* In5Al3Sb8 (Amm2): optB86b-vdW calculated electronic gap between occupied and empty levels 0.158 eV
* PbSnAl₂Ti₁₂ (P3m1): r²SCAN near-Fermi-level density of states (DOS, window half-width ≈ 0.4 eV) 0.989 states/eV per atom, energy of mixing ΔE_mix (reference states: Ti₆AlSn and Ti₆AlPb, both in space group P-3m1) 0.626 meV per atom
* Cu₂NiSi (I-4m2), neutral missing Ni atom (V_Ni), 32 atoms per supercell, pure elements as reference: GGA-PBEsol E_form 1.26 eV
* LuAgTe2 (P-421m), (100) surface, 6.9 Å film: HISS calculated band gap 2.45 eV
* Bi₂Rh₃S₂ (R-3m): rev-vdW-DF2 near-Fermi-level density of states (DOS, window half-width ≈ 0.4 eV) 0.521 states/eV per atom
* SnIn₂Ni₆Sb (P-6m2), Pt incorporated on the Ni sublattice (Pt_Ni) (next to 2 In, 6 Ni and 3 Sb), site fraction 1/24: GGA-PBEsol near-Fermi-level density of states (DOS, window half-width ≈ 0.4 eV) 0.617 states/eV per atom
* CdCu₂SiS₄(1 0 0) surface (I-42m), film thickness 8.1 Å: r²SCAN calculated band gap 0.34 eV; vs measured: bulk CdCu2SiS4 (orthorhombic, Pmn21): band gap = 2.45 eV
* Cr₈N(1 0 0) surface (P4₂/mnm), film thickness 12.4 Å: SevenNet-l3i5 (machine-learned potential) surface energy γ 3.13 J/m²
* TiHfSe₃Te (Pm), neutral missing Se atom (V_Se) (site 1 of 3), 24-atom supercell: HSE06+D3(BJ) near-Fermi-level density of states (DOS, window half-width ≈ 0.4 eV) 0.344 states/eV per atom
* VZr₃S₈ (R-3m), two-dimensional (2D) nanosheet, 2-layer: PBEsol+DMFT largest long-lived d-shell local moment in the paramagnetic state 1.060 Bohr magnetons, largest unscreened (instantaneous) d-shell local moment 1.901 Bohr magnetons, quasiparticle mass renormalization 1.913
* CoFe₄Mn(11-20) surface (P3m1), film thickness 7.3 Å: GAM magnetic moment per atom 2.65 μB per atom
* BaCaZn (C2/m), (010) surface, 8.8 Å film: r²SCAN surface energy γ 0.45 J/m²
* Al₄Ga₃P₆As (R3m): rev-vdW-DF2 calculated largest energy gap near the Fermi level 1.132 eV, calculated electronic gap between occupied and empty levels 1.132 eV
* MgCaP₂Te₆ (R3): HSE06+D3 calculated band gap 2.08 eV
* MoN (P3m1), Br incorporated on the N sublattice (Br_N), site fraction 1/18: WC near-Fermi-level density of states (DOS, window half-width ≈ 0.4 eV) 0.571 states/eV per atom
* Cd6S5Se (C222): r2SCAN+D3(BJ)-ATM calculated band gap 1.46 eV